| formula | system | functional | remark | result |
|---|---|---|---|---|
| amorphous Si40N40O20 (at.%) | Ru atom occupying a Si site, ⟨…⟩ over sites | DFT-HSE06 | this method failed its lab check in oxides; a learned potential made the glass; often metastable | trap level E_t − E_v (+/2+) -0.25 eV; trap depth E_c − E_t (+/2+) 4.93 eV |
| amorphous SiO1.217N0.522 | - | r²SCAN+rVV10 | a learned potential made the glass; the cells have voids; this method failed its lab check; its conductivities tend to be low | κ_AF at 600 K 1.22 W/m·K |